| Crystal | System | Functional | Remark | k∥-conserving fraction of electron reflection | Fraction of electron reflection that is interband |
|---|---|---|---|---|---|
| fcc Rh(100) roughened by a two-layer-high mound of about one monolayer of its own atoms | 116 Å² surface cell | r2SCAN | not checked against measurements | 0.18 | 0.48 |